First-principles data

Crystal & Space group & Functional & Remark & E_f [eV/atom] \\
\hline
CoNiCu3 & Cm & PET-OMat-S (machine-learned potential) & - & 0.04 \\
InPTeZn & No. 160 & PBEsol+D3 & doubtful: it includes the strain energy of another functional's geometry & -0.30 \\
CaNi3Si2 & No. 191 & TPSS & doubtful: it includes the strain energy of another functional's geometry & -0.58 \\
TaNi2Al2Ge & I4/mmm & hybrid DFT (HSE06) & - & -0.47 \\
CoIrY2 & No. 123 & PET-OMat-S (machine-learned potential) & - & -0.49 \\
Ba4PRh & No. 12 & AM05 & doubtful: it includes the strain energy of another functional's geometry & -0.45 \\
Ta2NbW5 & Cmmm & optPBE-vdW & - & -0.09 \\
GePtSiTi2 & No. 87 & r2SCAN+SOC & - & -0.81 \\